DFT results

Formula; Case; Theory; Remark; (-1/-2) charge transition level above the VBM of In0.5Ga0.5As [eV]
an In vacancy near the interface of Al2O3 on As-terminated In0.5Ga0.5As(001); 8.4 Å into the In0.5Ga0.5As from interface 2, the lower As-terminated (001) face of In0.5Ga0.5As against Al2O3, at a site bonded to 4 As; HISS; "one site in one model; a metastable level in HSE06; a broken-symmetry spin state; the same calculation in HSE06 missed its lab check"; 0.54